Computed values

1. monoclinic CoRh2Ir8 in C2/m, (001)-oriented surface, 5.8 Å film: PBEsol+DMFT largest long-lived d-shell local moment in the paramagnetic state 0.711 Bohr magnetons, largest equal-time local magnetic moment of any d shell 1.621 Bohr magnetons, ratio of the quasiparticle effective mass to the band mass 1.191
2. monoclinic HgZn2Au2Y2 in C2/m: DFT-LDA (remark: doubtful: it includes the strain energy of another functional's geometry) mixing energy relative to Y2Au2Zn3 and Y2Au2Hg3 in the C2/m structure -19.00 meV per atom
3. cubic Cu3Ti5 in Im-3m: DFT-LDA atomic volume 13.9 Å³/atom
4. tetragonal CuYSi in P4/nmm, Si-site Pb (Pb_Si), 1 in 8: r²SCAN unit-cell parameter a 4.140 angstrom, c 6.619 angstrom, average distance from the dopant site to its 4 nearest neighbors 2.756 angstrom, ΔV_atom/V_atom 3.114 %
5. orthorhombic MnCa3N3 in Cmcm, N-site O (O_N) (5-fold site), 1 in 12: GGA-PBEsol net spin magnetic moment per cell 1 Bohr magnetons, largest local spin magnetic moment μ_spin 2.000 Bohr magnetons
6. triclinic In8Ca4O15N in P1: HSE theoretical gap between the highest occupied and lowest unoccupied levels 1.940 eV, largest local spin magnetic moment μ_spin 0.700 Bohr magnetons
7. cubic GaTiSr2O6 in Fm-3m, neutral O self-interstitial (O_i), 30-atom cell: r²SCAN maximum displacement of a host atom from its unrelaxed position 0.356 angstrom
8. trigonal ordered WS1.5Te0.5 in P3m1, S-site As (As_S) (site 2 of 6), 1 in 18: r2SCAN+D3(BJ) ΔE_sub 1.79 eV
9. monoclinic bismuth selenoiodide in P21/m: PBEsol+D3(BJ) electron band mass 0.23 mₑ
10. W3MoSe7Te in Pm, Cl substituting for Se (site 5 of 7), 1 in 28: HSE06+D3(BJ) theoretical largest Eg near the Fermi energy 1.112 eV, theoretical gap between the highest occupied and lowest unoccupied levels 0.000 eV
11. orthorhombic Sn5Ge8Si in Imm2: GGA-PBEsol density of states N(E) averaged over approximately EF ± 0.4 eV 0.103 states/eV per atom
12. 3R beta-CuCNS in R3m, B substituting for C, 1 in 13: DFT-LDA (remark: doubtful) net spin magnetic moment per cell 0.000 Bohr magnetons, largest local spin magnetic moment μ_spin 0.000 Bohr magnetons